First-principles data

ordered Ge0.5SiSn0.5PbC2 (P1), [001] axis strained uniaxially by -0.5% by PET-MAD-S 1.6 (machine-learned potential) (remark: without LO-TO splitting) → ω_max(Γ) 733 cm^-1
Ag2SrGeCl6 (R3) by GGA-PBEsol → ΔHf -1.16 eV per atom
AlNi5 (Cmmm), [001] axis strained uniaxially by -3% by MACE-MPA-0 (machine-learned potential) → atomic volume 11.1 Å^3/atom
SrBa5S2Se4 (C2/m) by GGA-PBEsol → ΔHf -2.10 eV per atom